Calculated properties

r²SCAN+D3(BJ) gives MgIn2SnO6 (P-3m1) (remark: doubtful) a hole mass (harmonic mean over directions) of 0.904 m_e. HSE gives CoZn₃ (#139) (remark: doubtful: a missing or small moment may come from starting with too little spin, or none) a lowest optical phonon at the zone centre (negative if imaginary) of 134.1 cm⁻¹. GGA-PBEsol predicts that cubic BaNbO₃ has an energy of formation of -3.01 eV per atom. r²SCAN gives LiSrP (#194) (in the unit cell of LiSrAs) a calculated smallest direct gap of 1.885 eV. PET-MAD-S 1.6 (machine-learned potential) predicts that Rb₂CsIrCl₆ (#87) has an energy of formation of -1.65 eV per atom. GGA-PBEsol predicts that ditantalum silicide (#140) (remark: without LO-TO splitting) has a top optical phonon of 438 cm⁻¹. r²SCAN+rVV10 gives Ca₄PbO₅ (#79) (in the unit cell of Sr₄PbO₅) a calculated band gap of 3.21 eV. r²SCAN gives In4Al2AsSb5 (P3m1) (+2% biaxial strain in the (0001) plane) (remark: without LO-TO splitting) a top optical phonon of 313 cm⁻¹.